{"formula": "Mn3F8", "sg": "P2", "xc": "r2SCAN+U", "density [g/cm³]": 3.67, "energy above competing phases [meV/atom]": 24}
{"formula": "copper silver selenide", "sg": "C2/m", "xc": "r2SCAN+rVV10", "density [g/cm³]": 8.07, "energy above competing phases [meV/atom]": 46, "cohesive energy [eV/atom]": 3.43, "states at Fermi level [per eV per atom]": 0.07, "experiment": "AgCuSe (eucairite): density 7.7 g/cm³"}
{"formula": "Ac2NiAlO6", "sg": "I4/mmm", "xc": "r2SCAN+U", "density [g/cm³]": 8.97, "energy above competing phases [meV/atom]": 38}
{"formula": "Mn3O2F4", "sg": "P4_12_12", "xc": "r2SCAN+U", "density [g/cm³]": 4.36, "energy above competing phases [meV/atom]": 45, "states at Fermi level [per eV per atom]": 0.06}